First-principles data

* Rb2LiAs in Cmcm: hybrid DFT (HSE06) calculated widest gap near the Fermi level 1.221 eV, calculated gap between filled and empty levels 1.221 eV